* Al/Ru-terminated RuAl(110) with adsorbed CH2CNH: rev-vdW-DF2 shortest interfacial C–Ru bond, adsorbate C to surface Ru 2.04 Å, shortest interfacial N–Al bond, adsorbate N to surface Al 1.93 Å, shortest interfacial N–Ru bond, adsorbate N to surface Ru 2.23 Å, C–H bond distance in the adsorbate 1.09 Å, d(C–C) in the adsorbate 1.41 Å, C–N bond distance in the adsorbate 1.39 Å
* CH2OH adsorbed on Ru(0001) precovered with 2.9 PF3 per nm², 1.02 nm² cell: rev-vdW-DF2 shortest interfacial C–Ru bond, adsorbate C to surface Ru 2.14 Å, shortest interfacial H–Ru bond, adsorbate H to surface Ru 1.98 Å, shortest interfacial O–Ru bond, adsorbate O to surface Ru 2.24 Å, r_max(C–H), adsorbate-internal bonds 1.15 Å, C–O bond distance in the adsorbate 1.47 Å, O–H bond distance in the adsorbate 0.98 Å